[OFR2] LaCo2 (space group Fd-3m, No. 227), ISPIN = 1: electronic DOS in a window of about ±0.2 eV centered on the Fermi energy = 1.252 states/eV per atom
[DFT (PBEsol)] Zr6SiSb2 (space group P-62m, No. 189): electronic DOS in a window of about ±0.2 eV centered on the Fermi energy = 0.442 states/eV per atom, Hill shear modulus = 65.21 GPa, Young's modulus E in the Hill approximation = 166.9 GPa, elastic constant C11 = 215.5 GPa, elastic constant C12 = 97.32 GPa, elastic constant C13 = 80.76 GPa